{"formula": "am-InGaZnO4", "case": "Ga atom (bonded to 5 O; 3.56 Å from the defect) at interstitial H (charge -1; as H on metal; nearest metals Zn at 1.6 Å, Zn at 1.7 Å, In at 3.2 Å, In at 3.2 Å and Ga at 3.3 Å)", "xc": "HSE06 on r2SCAN geometries", "remark": "such values missed their lab check; a learned potential made the glass; usually not the lowest form at this charge", "⁷¹Ga QCC (C_Q) [MHz]": 14.3}
{"formula": "am-Ga2O3", "case": "Ga atom (neighbours O at 1.85, 1.85 and 1.86 Å; H at 1.57 Å; nearest metal Ga at 3.06 Å; 1.57 Å from the defect) at an O vacancy holding one H (charge +1; as H on metal; the missing O was bonded to 4 Ga; nearest metals Ga at 1.8 Å, Ga at 2.1 Å, Ga at 2.2 Å, Ga at 2.3 Å and Ga at 3.4 Å)", "xc": "HSE06 on r2SCAN geometries", "remark": "such values missed their lab check; a learned potential made the glass", "⁷¹Ga QCC (C_Q) [MHz]": 16.9, "electric field gradient asymmetry parameter": 0.74}
{"formula": "amorphous In-Ga oxide (In:Ga = 3:1)", "case": "Ga atom (bonded to 4 O at 1.83 to 1.86 Å), defect-free, quenched sample 3", "xc": "LAK on r2SCAN geometries", "remark": "such values missed their lab check; a learned potential made the glass", "⁷¹Ga QCC (C_Q) [MHz]": -13.9}
{"formula": "amorphous In-Ga-O with In:Ga = 1:2", "case": "Ga atom (bonded to 6 O at 1.86 to 2.24 Å), sample 1, generated by quenching, no defect introduced", "xc": "r2SCAN with semicore states", "remark": "such values missed their lab check; a learned potential made the glass", "⁷¹Ga QCC (C_Q) [MHz]": -28.6}
{"formula": "amorphous Ga-Zn-O with Ga:Zn = 1:2", "case": "Ga atom (bonded to 4 O; 3.26 Å from the defect) at interstitial H (charge -1; as a hydroxyl; nearest metals Zn at 2.3 Å, Zn at 2.4 Å, Ga at 2.6 Å, Ga at 2.6 Å and Ga at 2.9 Å)", "xc": "HSE06 on r2SCAN geometries", "remark": "such values missed their lab check; a learned potential made the glass; metals trap two of the electrons, and in HSE06 such forms are almost never as stable as charge +1", "⁷¹Ga QCC (C_Q) [MHz]": 8.8}
{"formula": "non-crystalline In–Ga–Zn oxide with [In]:[Ga]:[Zn] = 1:1:2", "case": "Ga atom (bonded to 5 O; 2.29 Å from the defect) at interstitial H (charge -1; as a hydroxyl; nearest metals Ga at 2.3 Å, Zn at 2.4 Å, Zn at 2.5 Å, Zn at 2.5 Å and In at 3.1 Å)", "xc": "DFT (r2SCAN)", "remark": "such values missed their lab check; a learned potential made the glass; it may ionize in a larger cell; metals trap two of the electrons, and in HSE06 such forms are almost never as stable as charge +1; the sign means little, as η is near 1", "⁷¹Ga QCC (C_Q) [MHz]": -14.4, "electric field gradient asymmetry parameter": 0.98}
{"formula": "amorphous Ga-Zn-O with Ga:Zn = 2:1", "case": "Ga atom (bonded to 4 O; 3.52 Å from the defect) at an O vacancy holding one H (charge +1; as H on metal; the missing O was bonded to 3 Ga; nearest metals Ga at 1.8 Å, Ga at 2.0 Å, Ga at 2.3 Å, Zn at 3.2 Å and Ga at 3.3 Å)", "xc": "LAK on r2SCAN geometries", "remark": "such values missed their lab check; a learned potential made the glass", "⁷¹Ga QCC (C_Q) [MHz]": 19.9}
{"formula": "non-crystalline In–Ga–Zn oxide with [In]:[Ga]:[Zn] = 2:1:1", "case": "Ga atom (bonded to 5 O; to 6 O without the defect; 4.00 Å from the defect) at an O vacancy holding one H (charge -1; as H on metal; the missing O was bonded to 4 In; nearest metals In at 1.9 Å, In at 2.4 Å, In at 2.7 Å, In at 2.9 Å and In at 3.5 Å)", "xc": "HSE06 on r2SCAN geometries", "remark": "such values missed their lab check; a learned potential made the glass; it may ionize in a larger cell; metals trap two of the electrons, and in HSE06 such forms are almost never as stable as charge +1; the sign means little, as η is near 1", "⁷¹Ga QCC (C_Q) [MHz]": -7.3}
{"formula": "non-crystalline In–Ga–Zn oxide with [In]:[Ga]:[Zn] = 1:3:2", "case": "Ga atom (bonded to 4 O at 1.80 to 1.88 Å), sample 1, generated by quenching, no defect introduced", "xc": "DFT (r2SCAN)", "remark": "such values missed their lab check; a learned potential made the glass", "⁷¹Ga QCC (C_Q) [MHz]": 23.0, "electric field gradient asymmetry parameter": 0.72}
{"formula": "amorphous In-Ga-O with In:Ga = 1:1", "case": "Ga atom (bonded to 4 O at 1.85 to 1.89 Å), sample 3, generated by quenching, no defect introduced", "xc": "r2SCAN with semicore states", "remark": "such values missed their lab check; a learned potential made the glass", "⁷¹Ga QCC (C_Q) [MHz]": 11.4}
{"formula": "non-crystalline In–Ga–Zn oxide with [In]:[Ga]:[Zn] = 1:2:1", "case": "Ga atom (bonded to 5 O at 1.88 to 2.04 Å), sample 2, generated by quenching, no defect introduced", "xc": "HSE06 on r2SCAN geometries", "remark": "such values missed their lab check; a learned potential made the glass", "⁷¹Ga QCC (C_Q) [MHz]": 7.8}
{"formula": "non-crystalline In–Ga–Zn oxide with [In]:[Ga]:[Zn] = 2:3:1", "case": "Ga atom (bonded to 5 O; 2.93 Å from the defect) at an O vacancy holding two H (charge 0; as two H on metals; the missing O was bonded to 2 In, 1 Ga and 1 Zn; nearest metals In at 1.8 Å, Ga at 2.1 Å, Zn at 2.4 Å, In at 2.4 Å and In at 3.4 Å)", "xc": "DFT (r2SCAN)", "remark": "such values missed their lab check; a learned potential made the glass", "⁷¹Ga QCC (C_Q) [MHz]": 12.3, "electric field gradient asymmetry parameter": 0.62}
{"formula": "non-crystalline In–Ga–Zn oxide with [In]:[Ga]:[Zn] = 1:3:6", "case": "Ga atom (bonded to 4 O at 1.85 to 1.88 Å), sample 3, generated by quenching, no defect introduced", "xc": "LAK on r2SCAN geometries", "remark": "such values missed their lab check; a learned potential made the glass", "⁷¹Ga QCC (C_Q) [MHz]": 17.8}
{"formula": "amorphous Ga-Zn oxide (Ga:Zn = 1:1)", "case": "Ga atom (bonded to 4 O; 3.90 Å from the defect) at an O vacancy (charge +2; the missing O was bonded to 2 Ga and 1 Zn; nearest metals Zn at 2.7 Å, Ga at 2.7 Å, Ga at 3.1 Å, Zn at 3.7 Å and Ga at 3.8 Å)", "xc": "LAK on r2SCAN geometries", "remark": "such values missed their lab check; a learned potential made the glass", "⁷¹Ga QCC (C_Q) [MHz]": 9.7}
{"formula": "non-crystalline In–Ga–Zn oxide with [In]:[Ga]:[Zn] = 4:1:1", "case": "Ga atom (with a share of the trapped electrons; neighbours O at 1.83, 1.87 and 1.93 Å; nearest metal Zn at 2.74 Å; 1.57 Å from the defect) at an O vacancy (charge 0; the missing O was bonded to 1 In, 1 Ga and 2 Zn; nearest metals Ga at 1.6 Å, In at 1.7 Å, Zn at 2.4 Å, Zn at 2.5 Å and Zn at 3.5 Å)", "xc": "HSE06 on r2SCAN geometries", "remark": "such values missed their lab check; a learned potential made the glass; the sign means little, as η is near 1", "⁷¹Ga QCC (C_Q) [MHz]": 16.4, "electric field gradient asymmetry parameter": 0.96}
{"formula": "amorphous In-Ga-Zn oxide (In:Ga:Zn = 1:4:1)", "case": "Ga atom (bonded to 4 O at 1.82 to 1.90 Å), defect-free, quenched sample 2", "xc": "HSE06 on r2SCAN geometries", "remark": "such values missed their lab check; a learned potential made the glass", "⁷¹Ga QCC (C_Q) [MHz]": 16.1}
{"formula": "non-crystalline In–Ga–Zn oxide with [In]:[Ga]:[Zn] = 2:2:1", "case": "Ga atom (bonded to 4 O; 3.59 Å from the defect) at interstitial H (charge -1; as a hydroxyl; nearest metals Zn at 2.4 Å, Ga at 2.5 Å, In at 2.5 Å, In at 3.0 Å and Ga at 3.2 Å)", "xc": "DFT (r2SCAN)", "remark": "such values missed their lab check; a learned potential made the glass; it may ionize in a larger cell; metals trap two of the electrons, and in HSE06 such forms are almost never as stable as charge +1", "⁷¹Ga QCC (C_Q) [MHz]": 11.0, "electric field gradient asymmetry parameter": 0.28}
{"formula": "amorphous Ga-Zn-O with Ga:Zn = 5:1", "case": "Ga atom (bonded to 5 O; 2.59 Å from the defect) at interstitial H (charge +1; as a hydroxyl; nearest metals Zn at 2.4 Å, Ga at 2.6 Å, Ga at 2.6 Å, Zn at 2.8 Å and Zn at 2.8 Å)", "xc": "HSE06 on r2SCAN geometries", "remark": "such values missed their lab check; a learned potential made the glass", "⁷¹Ga QCC (C_Q) [MHz]": -16.9}
{"formula": "non-crystalline In–Ga–Zn oxide with [In]:[Ga]:[Zn] = 10:1:1", "case": "Ga atom (bonded to 4 O; 3.03 Å from the defect) at interstitial H (charge -1; as H on metal; nearest metals In at 1.9 Å, In at 2.0 Å, Ga at 2.8 Å, Ga at 3.0 Å and In at 3.1 Å)", "xc": "HSE06 on r2SCAN geometries", "remark": "such values missed their lab check; a learned potential made the glass; usually not the lowest form at this charge", "⁷¹Ga QCC (C_Q) [MHz]": 9.0}